Computed values

According to DFT-r2SCAN, AgLaPt2Al2 in P-3m1 has a calculated density of 9.888 g/cm³, a mean nearest-neighbour distance of 2.693 angstrom, a lattice parameter a of 4.356 angstrom, a c-axis length of 7.060 angstrom and an average distance from the Ag site to its 12 nearest neighbors of 2.845 angstrom.

According to DFT-r2SCAN, magnesium titanium oxide (MgTiO3) in R-3c has a calculated density of 3.898 g/cm³, a mean nearest-neighbour distance of 1.960 angstrom, a lattice parameter a of 5.177 angstrom, a c-axis length of 13.23 angstrom and an average distance from the Mg site to its 12 nearest neighbors of 2.657 angstrom. In the lab, MgTiO3 (R-3) shows a density of 3.85 g/cm³.

According to DFT-HSE06, cadmium strontium scandium oxide (CdSrSc4O8) in P-31m has a calculated density of 3.677 g/cm³, a mean nearest-neighbour distance of 2.060 angstrom, a lattice parameter a of 5.748 angstrom, a c-axis length of 8.017 angstrom and an average distance from the Cd site to its 12 nearest neighbors of 3.161 angstrom.

At the DFT-r2SCAN level, zirconium niobium molybdenum nitride (ZrNbMo2N4) in P-3m1 shows a calculated density of 8.408 g/cm³, a mean nearest-neighbour distance of 2.172 angstrom, a lattice parameter a of 2.978 angstrom, a c-axis length of 22.22 angstrom and an average distance from the Zr site to its 6 nearest neighbors of 2.297 angstrom.

At the DFT-r2SCAN level, intermetallic Ti4RuRh in P4/mmm shows a calculated density of 7.193 g/cm³, a mean nearest-neighbour distance of 2.661 angstrom, a lattice parameter a of 3.067 angstrom, a c-axis length of 9.704 angstrom and an average distance from the Ti site to its 14 nearest neighbors of 2.893 angstrom.

At the DFT-PBEsol level, zinc selenide (ZnSe) in P63/mmc shows a calculated density of 6.466 g/cm³, a mean nearest-neighbour distance of 2.647 angstrom, a lattice parameter a of 3.754 angstrom, a c-axis length of 6.075 angstrom and an average distance from the Zn site to its 6 nearest neighbors of 2.647 angstrom. Experiment gives ZnSe (zincblende, F-43m) a density of 5.27 g/cm³.

According to DFT-r2SCAN, niobium aluminum nitride (Nb4AlN3) in P63/mmc has a calculated density of 7.333 g/cm³, a mean nearest-neighbour distance of 2.265 angstrom, a lattice parameter a of 3.074 angstrom, a c-axis length of 24.38 angstrom and a mean radius of the first coordination shell around the niobium site of 2.193 angstrom.

At the DFT-r2SCAN level, Au2 Hf1 S1 Se2 in C2/m shows a calculated density of 8.986 g/cm³, a mean nearest-neighbour distance of 2.501 angstrom, a lattice parameter a of 19.05 angstrom, a unit cell dimension b of 3.912 angstrom, a c-axis length of 7.577 angstrom and an angle β between the conventional lattice vectors a and c of 93.69 deg.